DFT results

We ran r2SCANh on a neutral S monovacancy in LuSH in P4/nmm (24-site supercell) (remark: doubtful) and found that its net spin magnetic moment per cell is 0.250 μ_B and its largest local spin magnetic moment μ_spin is 0.016 μ_B.

When P substituting for O (next to 2 Hf and 1 Ti) in Hf2ZrTiO8 in P-4m2 (1 in 16) is calculated with PBE (remark: doubtful: the moment doesn't fit the electron count, so bands are partly filled on this k-mesh), the net spin magnetic moment per cell is 0.875 μ_B and the largest local spin magnetic moment μ_spin is 0.212 μ_B.

We ran PBE on an As-on-Te substitution in antifluorite Li2Te (25% As doping) (remark: doubtful: the moment doesn't fit the electron count, so bands are partly filled on this k-mesh) and found that its net spin magnetic moment per cell is 0.531 μ_B and its largest local spin magnetic moment μ_spin is 0.203 μ_B.

We ran HSE06 on an In-on-Pb substitution in rocksalt PbTe in Fm-3m (1 out of 16) and found that its net spin magnetic moment per cell is 1 μ_B and its largest local spin magnetic moment μ_spin is 0.223 μ_B.

We ran PBE on an Al-on-Ge substitution (site 2 of 2) in HfZrGe2O8 in I-4 (1 out of 4) and found that its net spin magnetic moment per cell is 1 μ_B and its largest local spin magnetic moment μ_spin is 0.124 μ_B.

When an I-on-Se substitution in Mn2SSe in R-3m (1 out of 7) is calculated with PBEsol (remark: doubtful), the net spin magnetic moment per cell is 0.002 μ_B and the largest local spin magnetic moment μ_spin is 3.905 μ_B.

We ran PBEsol on N substituting for O (site 10 of 10) in TaNbV2O10 in Pm (5% N) and found that its net spin magnetic moment per cell is 1 μ_B and its largest local spin magnetic moment μ_spin is 0.366 μ_B.

When a P-on-O substitution (next to 1 Ga and 3 In) in GaZnInO4 in R3m (1 out of 16) is calculated with r2SCAN+D3(BJ), the net spin magnetic moment per cell is 1 μ_B and the largest local spin magnetic moment μ_spin is 0.276 μ_B.

We ran PBE+D3 on a neutral In monovacancy in rhombohedral In2O3 (30-site supercell) and found that its net spin magnetic moment per cell is 3 μ_B and its largest local spin magnetic moment μ_spin is 0.559 μ_B.

When a Bi-on-Mn substitution in Rb2MnS2 in Ibam (1 out of 6) is calculated with r2SCAN (remark: not the ground state), the net spin magnetic moment per cell is 26 μ_B and the largest local spin magnetic moment μ_spin is 4.228 μ_B.

When a Si-on-Sc substitution in ScAl2N3 in P63mc (1 out of 6) is calculated with PBEsol (remark: doubtful: the moment doesn't fit the electron count, so bands are partly filled on this k-mesh), the net spin magnetic moment per cell is 0.840 μ_B and the largest local spin magnetic moment μ_spin is 0.125 μ_B.

We ran PBEsol on a neutral Sn monovacancy (site 2 of 2) in Sn3GeO8 in Immm (24-site supercell) and found that its net spin magnetic moment per cell is 3.996 μ_B and its largest local spin magnetic moment μ_spin is 0.398 μ_B.

When a Te-on-Br substitution in matlockite-type SrFBr in P4/nmm (1 out of 8) is calculated with r2SCAN, the net spin magnetic moment per cell is 0.998 μ_B and the largest local spin magnetic moment μ_spin is 0.424 μ_B.

We ran PBEsol on a neutral In monovacancy in CuAu-ordered InGaP2 in P-4m2 (32-site supercell) (remark: doubtful: the moment doesn't fit the electron count, so bands are partly filled on this k-mesh) and found that its net spin magnetic moment per cell is 0.789 μ_B and its largest local spin magnetic moment μ_spin is 0.147 μ_B.

When a neutral Se self-interstitial in CuCrHfSe4 in P2/m (28-site supercell) is calculated with PBE (remark: doubtful: the moment doesn't fit the electron count, so bands are partly filled on this k-mesh), the net spin magnetic moment per cell is 11.82 μ_B and the largest local spin magnetic moment μ_spin is 3.198 μ_B.

We ran PBE+D3(BJ) on a Cd-on-Ga substitution in GaNO4 in I-4 (1 out of 4) and found that its net spin magnetic moment per cell is 1 μ_B and its largest local spin magnetic moment μ_spin is 0.127 μ_B.

We ran PW91 on a P-on-Te substitution in a sheet of PtTe2 (4.17% P doping) and found that its net spin magnetic moment per cell is 0.996 μ_B and its largest local spin magnetic moment μ_spin is 0.157 μ_B.

When a neutral B monovacancy in calcite-type FeBO3 (40-site supercell) is calculated with PBEsol, the net spin magnetic moment per cell is 2.998 μ_B and the largest local spin magnetic moment μ_spin is 3.776 μ_B.

When a neutral Na-on-As antisite in NaMnAs in P4/nmm (24-atom cell) is calculated with PBEsol, the net spin magnetic moment per cell is 0.001 μ_B and the largest local spin magnetic moment μ_spin is 3.337 μ_B.

When a neutral Cu-on-Al antisite defect in Cu2InAlO4 in R-3m (32-site supercell) is calculated with PBE (remark: doubtful), the net spin magnetic moment per cell is 0.123 μ_B and the largest local spin magnetic moment μ_spin is 0.064 μ_B.

We ran PBE on a Ge-on-As substitution in Sr3As2O8 in R-3m (1 out of 4) and found that its net spin magnetic moment per cell is 1 μ_B and its largest local spin magnetic moment μ_spin is 0.176 μ_B.

When a neutral Bi monovacancy (site 1 of 2) in a sheet of Bi2InSbTe6 (20-site supercell) is calculated with PBE (remark: doubtful: the moment doesn't fit the electron count, so bands are partly filled on this k-mesh), the net spin magnetic moment per cell is 0.555 μ_B and the largest local spin magnetic moment μ_spin is 0.087 μ_B.

We ran PBEsol on a Sb-on-Ti substitution in KLaTi2O6 in P4/mmm (25% Sb doping) (remark: doubtful) and found that its net spin magnetic moment per cell is 0.493 μ_B and its largest local spin magnetic moment μ_spin is 0.270 μ_B.

We ran LDA on a neutral Al-on-As antisite defect (site 4 of 6) in Al7PAs6 in R3m (56-site supercell) (remark: doubtful) and found that its net spin magnetic moment per cell is 0.500 μ_B and its largest local spin magnetic moment μ_spin is 0.171 μ_B.